Simulation summary

With r2SCAN+rVV10, we obtain for Ruddlesden–Popper Ba$_3$Zr$_2$O$_7$ a mass per unit volume of 6.14 g/cm³, a formation energy with respect to competing phases of -1 meV per atom and a cohesive energy of 6.76 eV atom⁻¹.